[GGA-PBEsol] In2AlN3 (#119): directional harmonic mean hole mass ⟨1/m_h*⟩⁻¹ = 0.180 m_0
[vdW-DF-cx] MgGa2GeN4 (I-4) (remark: doubtful): directional harmonic mean hole mass ⟨1/m_h*⟩⁻¹ = 0.464 m_0
[LDA] ordered AlSb0.25As0.75 (#215): directional harmonic mean hole mass ⟨1/m_h*⟩⁻¹ = 0.198 m_0, VRH shear modulus G = 37.85 GPa, Hill Young's modulus E_H = 96.15 GPa, maximum phonon frequency at Γ (simulation cell) = 388.1 cm^-1, ΔE_mix vs. F-43m AlAs and F-43m AlSb = 26.41 meV atom⁻¹, polycrystalline Poisson's ratio ν (Hill average) = 0.270
[RPBE] cubic antiperovskite Ca3NSb, +0.8% strain applied along the [001] axis: directional harmonic mean hole mass ⟨1/m_h*⟩⁻¹ = 0.177 m_0, strain energy per atom = 0.517 meV atom⁻¹, uniaxial tensile stress (negative in compression) = 0.843 GPa